{"formula": "wurtzite GaN containing 25 at.% scandium relative to total cations", "case": "single-domain, fully relaxed Ga36Sc12N48 supercell, one special quasi-random structure", "xc": "PBEsol", "remark": "not checked against measurements", "piezoelectric stress coefficient e33 [C m⁻²]": 1.48, "piezoelectric stress coefficient e31 [C m⁻²]": -0.51, "piezoelectric stress coefficient e15 [C m⁻²]": -0.26, "piezoelectric modulus e31,f of a laterally clamped film [C m⁻²]": -1.18}
{"formula": "amorphous In-Zn-O with In:Zn = 2:1", "case": "In atom (neighbours O at 2.06, 2.15, 2.17, 2.37 and 2.44 Å; H at 1.81 Å; nearest metal Zn at 3.13 Å; 1.81 Å from the defect) at an O vacancy holding two H (charge 0; as two H on metals; the missing O was bonded to 4 In; nearest metals In at 2.1 Å, In at 2.2 Å, In at 2.7 Å, In at 3.0 Å and In at 3.5 Å)", "xc": "LAK on r²SCAN geometries", "remark": "such values missed their lab check, which had only other elements; a learned potential made the glass; the structure isn't a minimum in HSE06", "¹¹⁵In NMR quadrupolar coupling parameter C_Q [MHz]": 376, "EFG asymmetry parameter η": 0.82}
{"formula": "Si2H6 adsorbate on TaSi2(10-12), Si-terminated", "xc": "detailed balance with unit sticking on rev-vdW-DF2", "remark": "this method missed its lab check on binding energies; an adsorbate has partly split", "log10(k_des/s⁻¹) at 200 °C": 2.9, "log10(k_des/s⁻¹) at 300 °C": 5.4, "log10(k_des/s⁻¹) at 400 °C": 7.2}
{"formula": "4H-SiC(000-1) with bilayer steps and an adsorbed H layer", "case": "reaction SiH3(g) + H* → SiH4(g) (abstraction by a radical) at a surface Si atom at a step's edge, surface supercell of 2.62 nm²", "xc": "r²SCAN+rVV10", "q_B(reacting H, TS) [e]": -0.49}
{"formula": "adsorbate-free Al(111)", "case": "Cl atom (bonded to Mo, and to Al of the surface; one of 2 alike) of intact adsorbed MoO2Cl2, coverage = 0.91/nm2", "xc": "PBEsol ΔSCF on r²SCAN+rVV10 geometries", "remark": "not checked against measurements; partly dissociated, with a bond stretched by over 18%; at best metastable, as a reacted form is lower", "Cl 2p3/2 core-electron binding energy shift (ΔCEBE) relative to Cl bound to Mo in an isolated MoO2Cl2 molecule once the adsorbate-free substrate's work function is added [eV]": -3.81}
{"formula": "Mo5As4", "sg": "I4/m", "case": "r2SCAN structure", "xc": "r2SCAN", "(ρ₀λ)_a, constant mean free path [×10⁻¹⁶ Ω m²]": 38.2, "c-axis ρ₀λ figure of merit in the constant-mean-free-path approximation [×10⁻¹⁶ Ω m²]": 9.44, "ρ_0λ from the directionally averaged conductivity in the constant-mean-free-path approximation [×10⁻¹⁶ Ω m²]": 18.9}
{"formula": "zinc-blende gallium phosphide", "case": "vacant P site (VP), S = 1/2 center, net charge +2, symmetry ~C3v", "xc": "PBEsol on HSE06 geometries", "remark": "this charge is never the stable one", "integrated spin density summed over all Ga sites [electrons]": 0.74, "integrated spin density summed over all P sites [electrons]": 0.26}
{"formula": "silicon vacancy near the interface between SiO2 and Si0.75Ge0.25(001) strained to the Si lattice", "case": "in the Si0.75Ge0.25, 3.3 Å away from interface 2, site bonded to 1 germanium and 3 silicon atoms", "xc": "r2SCAN", "remark": "one site in one model; shallow levels aren't counted; the defect moves or rebonds away from this site", "stable charge from the valence band maximum to the conduction band minimum of Si0.75Ge0.25 [e]": -1}
{"formula": "RuO(OH) adsorbed on Ru(10-11)", "xc": "rev-vdW-DF2", "net atoms-in-molecules (AIM) charge of the adsorbate [e]": -0.87, "ΔΦ_ads at an area of 0.93 nm² per adsorbate [eV]": -0.32, "highest unscaled harmonic adsorbate frequency ω_max [cm-1]": 3583}
{"formula": "amorphous SiO2 film surface with an areal OH density of 4.1/nm²", "case": "reaction O-H* + HfCpCl3 → O-HfCl3* + CpH (HfCpCl3 = trichloro(cyclopentadienyl)hafnium) at a full inhibitor layer of bis(dimethylamino)dimethylsilane (bound by SiMe2(NMe2)2 + H* → SiC4H12N* + C2H7N; 2.1 per nm²), supercell area of 1.45 nm²", "xc": "HSE06-D3(BJ)//r²SCAN+rVV10", "remark": "not checked against measurements; an unconfirmed saddle; one patch of a glass that a learned potential made; the slab has a lower form", "ΔE_TS (vs. separated reactants) [eV]": 1.38, "activation energy from the adsorbed state [eV]": 2.24, "transition-state destabilization by the inhibitor (positive if raised), inhibited minus uninhibited surface at their respective best sites [eV]": 1.36}
{"formula": "gas-phase dissociative ionization e⁻ + ZrEtCl3 → ZrEtCl2 + Cl⁺ + 2 e⁻", "xc": "B2GP-PLYP-D3(BJ)//ωB97X-D3(BJ)", "remark": "not checked against measurements", "0 K thermochemical threshold energy [eV]": 18.04}
{"formula": "cubic RuSi (ruthenium monosilicide)", "sg": "No. 221", "case": "V_Ru–F complex, 3 Si and 1 Ru around the fluorine atom", "xc": "r2SCAN", "closest F-Si contact [Å]": 1.86, "closest F-Ru contact [Å]": 2.31, "distance from F to the nearest ideal Ru lattice site (vacant) [Å]": 0.84}
{"formula": "Al2O3(0001) (α phase, clean surface)", "case": "ordered monolayer of the thiol C2H6S (R-SH → RS* + H*, R = ethyl, H* on a surface anion), coverage 2.56 molecules nm⁻², 1 per surface cell", "xc": "BEEF-vdW on rev-vdW-DF2 geometries", "remark": "not checked against measurements", "energy of reaction per attached molecule starting from the unfunctionalised substrate and the gas (negative if downhill) [eV]": -1.41}
{"formula": "amorphous InGaZnO4", "case": "O atom (neighbours Zn at 1.97 Å (which has 4 O), Zn at 1.98 Å (4 O), In at 2.09 Å (5 O), Zn at 2.27 Å (4 O); 2.37 Å from the defect) at an O vacancy (charge 0; the missing O was bonded to 1 In and 3 Zn; nearest metals Zn at 1.7 Å, Zn at 1.9 Å, In at 2.0 Å, Zn at 2.5 Å and Ga at 3.5 Å)", "xc": "r2SCAN", "remark": "such values missed their lab check; a learned potential made the glass; it may ionize in a larger cell", "NQCC C_Q for ¹⁷O [MHz]": -2.06, "EFG asymmetry parameter η": 0.57}
{"formula": "gas-phase reaction InH2F → InH + HF", "xc": "transition-state theory on ωB97M(2)//PBE0-D3(BJ)", "remark": "not checked against measurements", "log10 of the first-order rate coefficient at the high-pressure limit, in s⁻¹, at 200 °C": -6.9, "log10 of the first-order rate coefficient at the high-pressure limit, in s⁻¹, at 300 °C": -3.3, "log10 of the first-order rate coefficient at the high-pressure limit, in s⁻¹, at 400 °C": -0.8}
{"formula": "initially bare wurtzite ZnO(10-10) after O → 2 F substitution of 8.9 O per nm²", "case": "cell area 1.34 nm²", "xc": "r²SCAN+rVV10", "remark": "from a provisional projection", "initial-state average ICOHP of the back bonds to O left unbroken, for surface Zn that gains 1 added F neighbors [eV]": -2.14, "final-state average ICOHP of the unbroken back bonds to O of surface Zn atoms having 1 added F neighbours [eV]": -2.14}
{"formula": "bare Cu(111)", "case": "tricarbonyl(trimethylenemethane)ruthenium adsorbed on a full inhibitor layer of hexanethiol (bound by HexSH → C6H13S* + ½ H2; 6.1 per nm²), less one molecule per cell,, 1.48 nm² cell, gas at 10 Pa", "xc": "transition-state theory on r²SCAN+rVV10", "remark": "not checked against measurements; with estimated vibrations", "log10(θ) at adsorption-desorption equilibrium for the intact molecule, 250 °C, reactions ignored": -9.0}
{"formula": "gas-phase dissociative ionization e⁻ + Si(iPr)F3 → Si(iPr)F2 + F⁺ + 2 e⁻", "xc": "r²SCAN-D4//ωB97X-D3(BJ)", "remark": "not checked against measurements", "0 K thermochemical threshold energy [eV]": 24.38}
{"formula": "amorphous In-Ga-O with In:Ga = 2:1", "case": "In atom (bonded to 6 O at 2.08 to 2.27 Å), pristine, quenched model 1", "xc": "r²SCAN with semicore states", "remark": "such values missed their lab check, which had only other elements; a learned potential made the glass; the sign means little, as η is near 1", "¹¹⁵In NMR quadrupolar coupling parameter C_Q [MHz]": 194}
{"formula": "lone palladium adatom on suspended monolayer 1H-MoS2 with one Mo vacancy and its entire first S coordination shell of six atoms also vacant", "xc": "r²SCAN+rVV10", "remark": "this method missed its lab check; the empty opening is metastable", "adsorption energy at the most stable site, relative to the isolated atom (positive = bound) [eV]": 5.75, "energy at the most stable site relative to bulk Pd [eV]": -1.31, "most favourable site energy, adatom on the perfect sheet taken as zero [eV]": -3.10}
{"formula": "the gas-phase reaction CH3CH2SH + Si(CH3)(OSiH3)3 → CH4 + Si(OSiH3)3(SCH2CH3)", "case": "second reactant: a molecular model of a methyl; surface modeled: a low-k organosilicate", "xc": "PBE0-D3(BJ)//ωB97X-D3(BJ)", "remark": "not checked against measurements", "Δ‡H at 298 K (singlet PES, referenced to separated reactants) [kJ mol⁻¹]": 204.2}
{"formula": "clean β-Si3N4(0001) slab", "case": "band of the C-H stretch of CH2 bonded to C and N (the highest in wavenumber of 3 such; 2 modes per cell) at the reacting site after the step Hf(NEtMe)4 → Hf(NEtMe)3* + NEtMe*, simulation cell of 1.5 nm²", "xc": "PBEsol", "remark": "the product may have lower forms", "average length of the stretching bonds [Å]": 1.103}
{"formula": "otherwise H-covered Ge(001)-2×1", "case": "reaction GeH3* → GeH* + H2(g) (elimination from an adsorbed fragment; the group's H leaves with one of its own H atoms) at the two atoms of one dimer (Ge-GeH3 and Ge-H), 2.56 nm² cell", "xc": "transition-state theory on RPBE//r²SCAN+rVV10", "remark": "not checked against measurements; a higher saddle may lie on the way; the surface rearranged as it relaxed", "log₁₀ of the first-order rate constant for barrier crossing at 300 °C, in s⁻¹": -0.7, "log₁₀ of the first-order rate constant for barrier crossing at 400 °C, in s⁻¹": 1.4, "log₁₀ of the first-order rate constant for barrier crossing at 500 °C, in s⁻¹": 2.9}
{"formula": "pair of neutral Cs atoms in vacuum", "case": "lowest-energy state found, with respect to the isolated atoms", "xc": "scalar-relativistic ωB97M-V", "remark": "not checked against measurements", "interaction energy ΔE_int at 2.4 Å [eV]": 4.928, "interaction energy ΔE_int at 2.6 Å [eV]": 2.680, "interaction energy ΔE_int at 2.8 Å [eV]": 1.436, "interaction energy ΔE_int at 3 Å [eV]": 0.732, "interaction energy ΔE_int at 3.25 Å [eV]": 0.229, "interaction energy ΔE_int at 3.5 Å [eV]": -0.081}